First-principles data

Task: estimate the PBE0-D3(BJ)/SMD//B3LYP-D4 result for Si–O bond cleavage in SiF3-OGe(OH)3, a cluster model of oxidized SiGe, via acidic hydrolysis with H3O⁺ in aqueous solution (3 extra explicit H2O, [etchant] = 1 M, associative pathway) (remark: this method missed its lab check; probably too high, as the hydronium must stay beside the bond).
Answer: Gibbs free energy of the fourth transition state (Si-O bond cleavage) relative to the separated reactants at 25 °C 60.6 kJ/mol and G_rel of the product complex (25 °C, reference: infinitely separated reactants) 45.1 kJ/mol

Task: estimate the r2SCAN with semicore states result for an O atom (bonded to 1 Ga and 3 Zn at 1.82 to 2.16 Å) in InGaZnO4 (amorphous) (sample 5, generated by quenching, no defect introduced) (remark: such values missed their lab check; a learned potential made the glass).
Answer: C_Q(¹⁷O) -2.37 MHz

Q: What does r2SCAN on HSE06 geometries give for the vacancy-vacancy pair (V_Si–V_C) in 4H-SiC (4H polytype, charge 0, spin 1, on the hexagonal site of Si and the quasi-cubic site of C, about Cs symmetry, nucleus: C with 3 Si at 1.83 Å, with the most spin, mean of 3 alike) (remark: the ground state is unsure)?
A: The Voronoi spin population of the atom is 0.528 electrons.

Task: estimate the r2SCAN+rVV10 result for one Ta atom on free-standing monolayer 1H-WS2 with one S vacancy in the upper face (where it lands from below) (remark: this method missed its lab check).
Answer: atom height above the monolayer mid-plane -3.07 angstrom

Task: estimate the PBE0-D3(BJ)//ωB97X-D3(BJ) result for the gas-phase dissociative ionization e⁻ + WPhF5 → WPhF4⁺ + F + 2 e⁻ (remark: not checked against measurements).
Answer: 0 K thermochemical limit for the reaction 11.79 eV

Task: estimate the transition-state theory on HSE06-D3(BJ)//r2SCAN+rVV10 result for the reaction O-H* + SiHCl3 → O-SiCl3* + H2 on amorphous Al2O3 with 7.2 OH per nm² (1.11 nm² cell, gas at 10 Pa) (remark: r2SCAN+rVV10 missed its lab check on sticking probabilities; a higher saddle may lie on the way; includes a surface proton's move; one patch of a glass that a learned potential made; other bonds change too; the slab has a lower form; with estimated vibrations).
Answer: log10(net TOF / s⁻¹) at 150 °C, without competing reactions 4.0, log10(net TOF / s⁻¹) at 250 °C, without competing reactions 3.4, log10(net TOF / s⁻¹) at 350 °C, without competing reactions 2.8 and log10(net TOF / s⁻¹) at 450 °C, without competing reactions 2.4

Task: estimate the ωB97M(2) with measured sublimation enthalpies result for the reaction Ru(PhEt)(chd)(g) + 5/2 CH3OH(g) → Ru(s) + 7 C2H4(g) + 5/2 CO(g) (PhEt: ethylbenzene, chd: 1,3-cyclohexadiene) (remark: the same calculation in ωB97M-V missed its lab check).
Answer: ΔHr at 298 K 4.79 eV

Task: estimate the r2SCAN+rVV10 result for a shorted capacitor of tetragonal (P4mm) KNbO3 (001) between Ni-ended NiAl(001) electrodes (17 cation planes thick, ending in NbO2, CsCl-type NiAl strained to fit the film, abrupt single-domain model) (remark: this method missed its lab check; sensitive to the k-mesh; carriers spilled into the film in r2SCAN+rVV10, so barriers and fields reflect a pinned band edge, not the interface; includes any change in the interface's bonding).
Answer: change in electron Schottky barrier height on polarization reversal (P away from minus toward the electrode) 0.40 eV, ΔφBn on switching P from pointing toward the electrode to pointing away from it, scaled to the thick-film limit 0.50 eV and screening length λ_eff 0.059 angstrom

Q: What does rev-vdW-DF2 give for Hf in place of one Si atom in the top plane of the Si-terminated Mo3Si(110) surface?
A: The Hf height above the topmost atoms of the clean surface is 0.38 angstrom, the distance of Hf from the ideal lattice position is 0.39 angstrom, the nearest-neighbor Hf–Mo distance is 2.76 angstrom, the Bader charge on Hf is 0.74 e and the maximum host-atom displacement Δr_max is 0.09 angstrom.

Q: What does PBEsol + Boltzmann transport with electron-phonon scattering give for palladinite (PdO) (remark: the same calculation in r2SCAN missed its lab check; it has a gap, or nearly one, in some functional, so may be no metal)?
A: The phonon-limited electrical resistivity along a at 295 K is 18.3 μΩ-cm, the ρc(295 K), phonon-limited is 40.2 μΩ-cm, the phonon-limited resistivity 3/Tr(σ) at 295 K is 22.4 μΩ-cm and the λ_mfp at 295 K, from ρλ/ρe-ph is 20.2 nm.

Q: What does r2SCAN+rVV10 give for h-BN-like Al0.67Sc0.33N with 16.7% La substitution on the cation sublattice, layers constrained to be planar (epitaxially strained to the (0001) plane of the wurtzite phase at +1% biaxial strain, single Al24Sc16La8N48 SQS) (remark: not checked against measurements)?
A: The a is 3.451 angstrom and the c-axis lattice parameter is 4.768 angstrom.

Q: What does rev-vdW-DF2//r2SCAN+rVV10 give for the reaction O-SiMe2(NMe2)* + H → O-SiMe(NMe2)(CH2)* + H2 (hydrogen abstraction by a radical; following O-H* + SiMe2(NMe2)2 → O-SiMe2(NMe2)* + HNMe2; the grafted Si is bonded to one O of the surface) on α-cristobalite SiO2(101) with 4.9 single Si-OH groups per nm² (1.63 nm² surface cell) (remark: not checked against measurements)?
A: The activation barrier relative to the adsorbed state is 0.22 eV, the transition-state energy relative to the separated reactants is 0.13 eV, the reverse activation energy from the adsorbed products is 0.37 eV and the overall kinetic barrier for reaction and desorption (largest cumulative climb between any state and a later one) is 0.22 eV.